Ta2NiPt in P4mm | r2SCAN | average interband ε₂ between 800 and 2500 nm 27
VCuSn2 in P4/nmm | r2SCAN | tin 5p occupation number per atom 2.9 | Sn 5p-band center vs. EF (occupied states) -3.56 eV
NiRuP4 in P2/m, #10 | r2SCAN | nickel 3d occupation number per atom 8.7 | Ni 3d-band center vs. EF (occupied states) -3.47 eV | ruthenium 4d occupation number per atom 7.3 | Ru 4d-band center vs. EF (occupied states) -3.45 eV | phosphorus 3p occupation number per atom 3.4 | P 3p-band center vs. EF (occupied states) -4.50 eV
Rb2CuZnF6 in Pmmm, #47 | r2SCAN+U | rubidium electric field gradient (Vzz) -0.58 ×10²¹ V/m² | asymmetry parameter η of the Rb EFG tensor 0.63 | Rb quadrupolar coupling constant CQ (absolute value) 1.86 MHz | highest nuclear quadrupole resonance frequency of rubidium 0.992 MHz | copper electric field gradient (Vzz) 34.0 ×10²¹ V/m² | asymmetry parameter η of the Cu EFG tensor 0.23